Computed values

According to r²SCAN, a complex of a substitutional F impurity at the O site and an O vacancy in argutite (germanium(IV) oxide) (lowest formation energy configuration for each q) (remark: the pair may not be bound; its two charges lie on unlike sites or axes; not checked against measurements) has a (+3/+1) thermodynamic transition level above the valence band edge of 1.19 eV, a rate of change with pressure of ET − EV for the (+3/+1) level of -7 meV/GPa and a pressure coefficient of the depth of the (+3/+1) charge transition level below the conduction band edge of 58 meV/GPa.
According to r²SCAN, interstitial P in NiSi (space group Pnma) (most stable site, P takes a site of Ni and pushes that atom out, P next to 3 Ni and 4 Si, host Ni displaced off the lattice sites, P taken from P2 gas) (remark: not checked against measurements) has a solution energy E_sol excluding zero-point energy of 1.81 eV and a ZPE-corrected solution energy of 1.85 eV.
At the transition-state theory on RPBE with r²SCAN+rVV10's prefactor level, a single Ru adatom on one layer of pseudomorphic Nb on Mo(110) (remark: not checked against measurements; the added element's arrangement is assumed) shows a per-path rate constant for hopping in the lowest-barrier direction at 25 °C of 580 s⁻¹, a per-path rate constant for hopping in the lowest-barrier direction at 100 °C of 47000 s⁻¹, a per-path rate constant for hopping in the lowest-barrier direction at 250 °C of 7.1e+06 s⁻¹ and a per-path rate constant for hopping in the lowest-barrier direction at 400 °C of 1.1e+08 s⁻¹.
According to r²SCAN+rVV10, an adsorbed Pt monomer on Si(100)-(2×1) with one H at each end of every surface dimer (reacted surface configurations included) (remark: this method missed its lab check; it reacts with the surface, and a lower structure may well be missing) has a single-atom adsorption strength relative to the gas-phase atom (higher = more strongly bound) of 5.03 eV.
At the r²SCAN+rVV10 level, the reaction Co* + HCOOH(g) → Co(HCOO)* + H* (on O) at a top Co atom (originally bonded to 5 O) on clean (100) surface of CoO (1.42 nm² surface cell) (remark: not checked against measurements) shows a reaction energy for uptake of the ligand of -1.59 eV.
At the a collision-limit estimate on r²SCAN-D4//PBE0-D3(BJ) level, the gas-phase reaction WCl3(NH2)3 → WCl3(NH2)2 + NH2 (remark: not checked against measurements) shows a common logarithm of an upper bound on the high-pressure-limit rate constant in s⁻¹ at 200 °C of -4.9, a common logarithm of an upper bound on the high-pressure-limit rate constant in s⁻¹ at 300 °C of -0.8 and a common logarithm of an upper bound on the high-pressure-limit rate constant in s⁻¹ at 400 °C of 2.1.
At the HSE06 ΔSCF on r²SCAN geometries level, a Zn atom (with a share of the trapped electrons; neighbours O at 1.99, 1.99 and 2.04 Å; nearest metal Ga at 2.41 Å; 4.89 Å from the defect) at an O vacancy holding one H (charge -1; as H on metal; the missing O was bonded to 1 Ga and 2 Zn; nearest metals Zn at 1.8 Å, Zn at 2.1 Å, Zn at 2.7 Å, Zn at 2.7 Å and Ga at 2.9 Å) in Ga-Zn-O in the amorphous phase (Ga:Zn at. ratio 1:5) (remark: not checked against measurements; a learned potential made the glass; metals trap two of the electrons, and in HSE06 such forms are almost never as stable as charge +1; without the cell's charged background, about 0.2 eV higher per unit of positive charge) shows an EB(Zn 2p) − ⟨EB(Zn 2p, defect-free film)⟩ of -0.07 eV.
According to optB88-vdW//rev-vdW-DF2, NH3/RuAl(100) adlayer system with Al termination (surface cell area 1.07 nm²) (remark: not checked against measurements) has an adsorption energy per adsorbate averaged over the adlayer, 0.9 per square nanometre, negative if bound of -0.92 eV and an adsorption energy per adsorbate averaged over the adlayer, 3.7 per square nanometre, negative if bound of -0.82 eV.
At the HSE06-D3(BJ)//r²SCAN+rVV10 level, gaseous GaF2(NMe2) (remark: only r2SCAN+rVV10 has a lab check's verdict) shows an association energy of two monomers per dimer, negative if bound of -2.54 eV.
According to PBEsol, an interstitial Mg atom in beta-trisilicon tetranitride (space group P63/m, #176) (at the global minimum of its migration energy profile) (remark: not checked against measurements) has a minimum eigenvalue of the elastic dipole tensor P(q = +2), electron chemical potential at the VBM (positive for a defect that expands the host) of 0.0 eV, an elastic dipole P_mid (intermediate eigenvalue, positive for outward expansion of the crystal), charge +2, EF = VBM of 4.9 eV and a highest principal component of the elastic dipole tensor, P_max (charge state +2, Fermi level at the valence band maximum, positive for expansion of the host) of 4.9 eV.
At the r²SCAN on r²SCAN+rVV10 geometries level, a C atom (bonded to 3 C and Ru; one of 2 alike) of intact adsorbed Ru(EtCp)2 on bare Ir(111) (coverage 0.98 per nm²) (remark: partly dissociated, with a bond stretched by over 18%; at best metastable, as a reacted form is lower) shows a ground-state q_Bader(C) of -0.06 e and a max–min spread in initial-state C 1s chemical shifts among like atoms of 0.09 eV.
At the RPBE//rev-vdW-DF2 level, the loss of one H atom from adsorbed HCOO to the W(110) surface, leaving CO2* and H* (remark: not checked against measurements) shows a reaction energy with each species adsorbed separately of -0.30 eV.
At the PBEsol level, randomly placed Al atoms on Cu sites in Cu3Al (space group Pmmn) (6.2 per 100 lattice sites, or 8% of the Cu sites) shows a minimum Al–Al nearest-neighbor distance of 2.61 Å, a smallest separation between any aluminum atom and its nearest copper neighbour of 2.45 Å and a minimum Cu–Cu nearest-neighbor distance of 2.49 Å.
According to PBEsol (partly with r²SCAN force constants) + T-matrix and Boltzmann transport, Ni on Ga's site in β-Ga2O3 (space group C2/m) (octahedral Ga site, charge -1, 2 unpaired electrons, no free-carrier scattering, 1e20 defects/cm³, averaged over directions) (remark: the same calculation in r2SCAN missed its lab check on dopants that give free carriers; the defect's scattering is probably a little low; leaves out scattering by the defect's spin or reorientation) has a phonon thermal conductivity kph at 300 K for a Casimir length of 20 nm of 5.63 W/mK, a phonon thermal conductivity kph at 300 K for a Casimir length of 100 nm of 9.15 W/mK and a phonon thermal conductivity kph at 300 K for a Casimir length of 1000 nm of 13.7 W/mK.
According to r²SCAN with spin–orbit coupling, rocksalt zirconium(III) nitride (space group Fm-3m, #225) (remark: not checked against measurements) has a G/A (ballistic) across (001) of 1.05 ×10¹⁵ S/m², a G/A (ballistic) across (110) of 1.13 ×10¹⁵ S/m², a G/A (ballistic) across (111) of 1.16 ×10¹⁵ S/m² and a ballistic conductance per area, mean over all planes of 1.12 ×10¹⁵ S/m².
At the scalar-relativistic ωB97M-V level, the isolated neutral Cl–Ag diatomic system (lowest-lying state found, measured from the free-atom dissociation limit) (remark: not checked against measurements) shows an interatomic potential energy U(r) at r = 2 Å of -2.607 eV.